Calculated properties

Formula	Space group	Case	Method	Remark	Result	measured
ZnBa₂Ca₂Pd₃O₈	#123	-	MACE-MPA-0 (machine-learned potential)	-	minimum optical phonon frequency ω_min at the Γ point (imaginary modes negative) -82.12 cm⁻¹	-
GeSi₃	#156	under biaxial strain of +2.4% in the (0001) plane	PW91	-	minimum optical phonon frequency ω_min at the Γ point (imaginary modes negative) 85.69 cm⁻¹	-
MoMnO₄	#65	-	SevenNet-0 (machine-learned potential)	doubtful: it relaxed to a cell whose proportions differ from the given one's by over 8%	minimum optical phonon frequency ω_min at the Γ point (imaginary modes negative) -89.89 cm⁻¹	-
L10 MnGa	P4/mmm	-	r2SCAN	-	minimum optical phonon frequency ω_min at the Γ point (imaginary modes negative) 177.5 cm⁻¹	-
antifluorite lithium telluride	-	+0.75% strain applied along the [001] axis	PET-MAD-S 1.6 (machine-learned potential)	-	minimum optical phonon frequency ω_min at the Γ point (imaginary modes negative) 245.7 cm⁻¹	-
Ag₂PdO₂	#71	2 GPa	PET-OMat-S (machine-learned potential)	-	minimum optical phonon frequency ω_min at the Γ point (imaginary modes negative) 35.92 cm⁻¹	-
ZrO2	P42/nmc	+2.4% biaxial strain in the (001) plane	PBEsol	-	minimum optical phonon frequency ω_min at the Γ point (imaginary modes negative) 43.48 cm⁻¹	-
TiSTe	-	sheet, +2% biaxial strain in its plane	r2SCAN	-	minimum optical phonon frequency ω_min at the Γ point (imaginary modes negative) 116.6 cm⁻¹	-
B₂AsSb	#115	under biaxial strain of +1% in the (001) plane	PBE	-	minimum optical phonon frequency ω_min at the Γ point (imaginary modes negative) 156.0 cm⁻¹	-
GeSiN2O	Cm	-1.5% biaxial strain in the (100) plane	PBEsol	-	minimum optical phonon frequency ω_min at the Γ point (imaginary modes negative) 210.1 cm⁻¹; direction-averaged optical dielectric constant 3.742; static refractive index n(0) averaged over directions 1.934	-
GaAlNP	#156	-	PET-OMat-S (machine-learned potential)	-	minimum optical phonon frequency ω_min at the Γ point (imaginary modes negative) 122.7 cm⁻¹	-
Be3ZnO3Se	Pm	-	SevenNet-0 (machine-learned potential)	-	minimum optical phonon frequency ω_min at the Γ point (imaginary modes negative) 80.18 cm⁻¹	-
WMo	Cmmm	+1% biaxial strain in the (100) plane	PET-OMat-S (machine-learned potential)	-	minimum optical phonon frequency ω_min at the Γ point (imaginary modes negative) 135.4 cm⁻¹	-
lithium hydroxide (LiOH)	#129	-0.75% strain applied along the [100] axis	PBE+D3(BJ)	-	minimum optical phonon frequency ω_min at the Γ point (imaginary modes negative) 287.6 cm⁻¹; direction-averaged optical dielectric constant 2.373; static refractive index n(0) averaged over directions 1.540	unstrained LiOH (P4/nmm): refractive index 1.46 (at 589 nm)
CdZn₃S₃Te	#156	-	PBEsol	-	minimum optical phonon frequency ω_min at the Γ point (imaginary modes negative) 36.87 cm⁻¹	-
CsLiNb2O6	R32	-	SevenNet-0 (machine-learned potential)	-	minimum optical phonon frequency ω_min at the Γ point (imaginary modes negative) -263.9 cm⁻¹	-
PbGe₂SiO₈	#65	cell parameters taken from SnGe₂SiO₈	PBEsol	-	minimum optical phonon frequency ω_min at the Γ point (imaginary modes negative) 87.30 cm⁻¹	-
L12 TiPt₃	-	(001) biaxial strain, ε_∥ = +2.4%, ε_⊥ = 0	MACE-MPA-0 (machine-learned potential)	-	minimum optical phonon frequency ω_min at the Γ point (imaginary modes negative) 99.27 cm⁻¹	-
hcp ruthenium	-	(0001) biaxial strain, ε_∥ = +1%, ε_⊥ = 0	GFN1-xTB (tight binding)	-	minimum optical phonon frequency ω_min at the Γ point (imaginary modes negative) 153.1 cm⁻¹	-
In₄Sb₃P	#215	-	r2SCAN	-	minimum optical phonon frequency ω_min at the Γ point (imaginary modes negative) 44.73 cm⁻¹	-
Pb2HfTiO6	P4/mmm	-	PBEsol	-	minimum optical phonon frequency ω_min at the Γ point (imaginary modes negative) -204.7 cm⁻¹	-
WMoO4	Cm	-	PBE+D3(BJ)	-	minimum optical phonon frequency ω_min at the Γ point (imaginary modes negative) 191.0 cm⁻¹; direction-averaged optical dielectric constant 9.354; static refractive index n(0) averaged over directions 3.058	-
HgCdSeTe	R3m	on the lattice of HgZnSeTe	MACE-MPA-0 (machine-learned potential)	-	minimum optical phonon frequency ω_min at the Γ point (imaginary modes negative) 17.12 cm⁻¹	-
Ti2Si3C5	R3m	-	MACE-MPA-0 (machine-learned potential)	-	minimum optical phonon frequency ω_min at the Γ point (imaginary modes negative) 84.98 cm⁻¹	-
tungsten disulfide (WS₂)	#194	(0001) biaxial strain, ε_∥ = +4.5%, ε_⊥ = 0	PBE+D3(BJ)	-	minimum optical phonon frequency ω_min at the Γ point (imaginary modes negative) 22.37 cm⁻¹; direction-averaged optical dielectric constant 12.11	unstrained WS2 (3R, R3m): electronic permittivity 19 (in the basal plane, 298 K, derived from reflectance at 0.83 um)
TiTaO4	I-4m2	-	CHGNet 0.3.0 (machine-learned potential)	-	minimum optical phonon frequency ω_min at the Γ point (imaginary modes negative) 35.30 cm⁻¹	-
Co2Cu3Al2	R3m	-	PET-OMat-S (machine-learned potential)	-	minimum optical phonon frequency ω_min at the Γ point (imaginary modes negative) 59.66 cm⁻¹	-
HfZrTi2N4	Pmmm	-0.8% biaxial strain in the (010) plane	PBEsol	-	minimum optical phonon frequency ω_min at the Γ point (imaginary modes negative) 137.0 cm⁻¹	-
trigonal tellurium	-	under biaxial strain of +0.75% in the (112̄0) plane	LDA	-	minimum optical phonon frequency ω_min at the Γ point (imaginary modes negative) 77.99 cm⁻¹	-
ScInAl2O6	R3	-	SevenNet-0 (machine-learned potential)	-	minimum optical phonon frequency ω_min at the Γ point (imaginary modes negative) 160.2 cm⁻¹	-
SrCuF₃	#10	-	PET-MAD-S 1.6 (machine-learned potential)	doubtful: it relaxed to a cell whose proportions differ from the given one's by over 8%	minimum optical phonon frequency ω_min at the Γ point (imaginary modes negative) -43.58 cm⁻¹	-
VNbC₂	#187	(0001) biaxial strain, ε_∥ = -3%, ε_⊥ = 0	PET-OMat-S (machine-learned potential)	-	minimum optical phonon frequency ω_min at the Γ point (imaginary modes negative) 210.3 cm⁻¹	-